DFT results

formula, symmetry, theory, BSE-calculated cross-section σ at the first peak of the boron K-edge NEXAFS spectrum [Mb]
NH₄BF₄, "F4̄3m, cubic", the Bethe-Salpeter equation for an X-ray absorption spectrum (on r²SCAN's bands), 19.103